Calculated properties

When PbCdOCl2 (No. 14) is calculated with DFT-HSE06, the a is 6.397 Å, the lattice constant b is 12.34 Å, the lattice parameter c is 6.002 Å, the crystal density is 5.724 g/cm³, the mean nearest-neighbour distance is 2.358 Å and the interaxial angle β in the conventional cell is 95.32 °.

When the (11-20) surface of SrAl2H2 (No. 164) (11.3 Å thick film) is calculated with vdW-DF2, the DOS within ~0.2 eV of EF is 0.364 states/eV per atom.